Simulation summary

rocksalt-structured AlN with 4.17% of its cation sites taken by B and 4.17% by Lu, no applied stress, one SQS realization with cell contents Al$_{44}$B$_2$Lu$_2$N$_{48}$ | r²SCAN+rVV10 | volume per cation site 17.00 Å³
cation–anion codoped Pca2₁ Hf$_{0.5}$Zr$_{0.5}$O$_2$ (Sc on 6.25% of cation sites, Cl on 3.12% of anion sites), fully relaxed at zero stress, one Hf$_{15}$Zr$_{15}$Sc$_2$O$_{62}$Cl$_2$ special quasirandom structure, uniform switching path that exchanges the polar and spacer layers | r²SCAN+rVV10 | volume per cation site (at the transition state) 35.95 Å³ | calculated band gap (at the transition state) 4.81 eV